{"formula": "monoclinic Zr2ScIr6Co3", "sg": "C2/m", "xc": "r2SCAN", "density ρ [g/cc]": 14.41, "mean nearest-neighbor separation [Å]": 2.728, "lattice parameter a [Å]": 9.370, "unit cell dimension b [Å]": 5.663, "unit cell dimension c [Å]": 6.779, "β (conventional cell) [deg]": 93.79}
{"formula": "monoclinic SnPtO4", "sg": "P2/m", "case": "vanadium atom occupying a tin lattice site, 1 of 4 replaced", "xc": "r2SCAN", "substitution energy E_sub [eV]": -2.37}